Simulation summary

trigonal Ge₂As₂Te₅ [#164], Bi at the As position, 1 out of 8 | vdW-DF-C09 | computed widest band gap in the vicinity of the Fermi level 0.291 eV | computed E_LUMO − E_HOMO 0.291 eV
rhombohedral Sc₂Co₃Al [#166], neutral vacancy on the Al sublattice, 24-atom supercell, referenced to the pure elements | HSE06 (remark: doubtful: it includes the strain energy of another functional's geometry) | defect formation enthalpy ΔH_f -4.7 eV
Zr2Ti2C3N [R-3m], (11-20) surface, 4.7 Å film | r2SCAN | mean distance to the closest neighbouring atom 2.152 angstrom | slab thickness between the outermost nuclei 3.228 angstrom | minimum nearest-neighbour distance 2.039 angstrom
tetragonal CaNiSb₂ [#129], (100) slab, 6.5-Å-thick slab | HSE06 | computed E_gap 0.0 eV
Cu5Si [P-62m] | HSE06 (remark: doubtful: it includes the strain energy of another functional's geometry) | E_form 0.0 eV/atom
hexagonal AuCu₃ [#194] | PBEsol+D3(BJ) | DOS within ~0.4 eV of E_F 0.327 states/eV per atom
monoclinic Ti₃Fe₅RuSiGe₂ [#8] | HSE06 | computed E_gap 1.6 eV
Cu [R-3m], (10-11) surface, 10.8 Å film | OFR2 | DOS within ~0.2 eV of E_F 0.301 states/eV per atom
orthorhombic Sr₂AuZn₄Sn₃ [#21], Co at the Zn position (site 2 of 3), 1 out of 12 | r2SCAN | length of lattice vector a 6.354 angstrom | b 6.341 angstrom | lattice parameter c 11.36 angstrom | average of the 4 shortest interatomic distances from the doping site 2.635 angstrom | ΔV/V (per-atom volumes) -0.689 %
monoclinic Cu₂ZrSSeTe [#12], (001) slab, 7.0-Å-thick slab | HSE06 | E_vac − E_VBM 4.6 eV
orthorhombic SrIrIn₄ [#51] | LDA | DOS within ~0.4 eV of E_F 0.284 states/eV per atom
tetragonal Zr₂Ge [#140], (101) slab, 10.4-Å-thick slab | HSE06 | DOS within ~0.2 eV of E_F 0.422 states/eV per atom
tetragonal copper sulfate (CuSO₄) [#112] | HSE06 | magnetic moment per atom 0.2 μB/atom
B1 lead telluride | r2SCAN+rVV10 (remark: doubtful: it includes the strain energy of another functional's geometry) | E_form -0.5 eV/atom; vs measured: formation enthalpy = -69.1 kJ/mol
TaV5W4 [P4/mmm], (110) surface, 8.7 Å film | HSE06 | work function Φ 4.9 eV
orthorhombic ordered AlP₀.₇₅As₀.₂₅ [#25], neutral vacancy on the Al sublattice (next to 4 P), calculated in a cell of 32 atoms | HSE06 | computed widest band gap in the vicinity of the Fermi level 0.841 eV | total spin magnetic moment of the cell 3 μ_B | maximum local spin moment 0.397 μ_B
CaPb2Te3 [Immm] | LDA | electron effective mass m* 0.15 m_0
triclinic ordered Ta₀.₅Nb₁.₅O₅ [#1], neutral vacancy on the Nb sublattice (site 2 of 3), calculated in a cell of 28 atoms | r2SCAN+D3(BJ) | total spin magnetic moment of the cell 1 μ_B | maximum local spin moment 0.399 μ_B
alpha-nickel molybdate, Na at the Mo position (site 2 of 2), 1 out of 4 | HSE06 | substitution energy 10.3 eV
tetragonal Nb₂MoGa₂ [#127], (100) slab, 6.7-Å-thick slab | PBEsol+DMFT | computed E_gap 0.0 eV
monoclinic iron(III) tantalate (FeTaO₄) [#12] | r2SCAN | magnetic moment per atom 0.8 μB/atom
orthorhombic ordered PbSe₀.₅Te₀.₅ [#59], neutral Pb interstitial, calculated in a cell of 32 atoms | HSE06 | computed E_LUMO − E_HOMO 0.000 eV
tetragonal ordered Mg₀.₂Cd₀.₈S₀.₆Te₀.₄ [#119], (100) slab, 6.5-Å-thick slab | AM05 | computed direct band gap 1.424 eV
orthorhombic ordered Na₀.₂₅Li₀.₇₅S [#21] | HSE06 (remark: doubtful: it includes the strain energy of another functional's geometry) | E_form -0.9 eV/atom
monoclinic ordered W₀.₄Mo₀.₆SSe [#8], neutral vacancy on the Se sublattice (site 5 of 5), 30-atom supercell, referenced to the pure elements | r2SCAN+D3(BJ) | defect formation enthalpy ΔH_f 2.9 eV
Ag3Cu4 [Cm] | PBEsol | incompressibility 140 GPa
CsCl-type RhIn [#221], Cd at the Rh position, 1 out of 16 | HSE06 | DOS within ~0.4 eV of E_F 0.424 states/eV per atom
AuBi2Te [R-3m] | PET-OMat-S (machine-learned potential) | E_form -0.1 eV/atom
cubic LaSc₂O₄ [#227], neutral Sc antisite on the La site, calculated in a cell of 56 atoms | HSE06 | DOS within ~0.4 eV of E_F 0.323 states/eV per atom
tetragonal YCuOSe [#129], Li at the Cu position, 1 out of 8 | optB88-vdW (remark: doubtful: it includes the strain energy of another functional's geometry) | substitution energy -2.0 eV
cubic CaZnSn [#216], (110) slab, 4.7-Å-thick slab | HSE06 | computed E_gap 0.0 eV
tetragonal TaRu₅Si₄ [#123], (101) slab, 8.6-Å-thick slab | PBEsol | work function Φ 4.7 eV